Computed values

CH₃CHCH₃ adsorbed on the Al/Cu-terminated (001) surface of η2-CuAl, indexed with b < c < a was studied in optB88-vdW//rev-vdW-DF2 (remark: the same calculation in rev-vdW-DF2 missed its lab check), where its formation energy (against CH4(g) and H2(g)) equals 1.10 eV.
N on O's site near the interface of amorphous Al2O3 on amorphous InGaZn4O7 (0.0 Å into the amorphous Al2O3 from interface 1, at a site bonded to 2 Al + 2 Zn, Fermi level at the VBM of amorphous InGaZn4O7, against N2 molecules and O2 molecules) was studied in DFT-r2SCAN (remark: one site in one model; not checked against measurements), where its formation energy (charge 0) equals 5.05 eV and its formation energy (charge -1) equals 5.64 eV.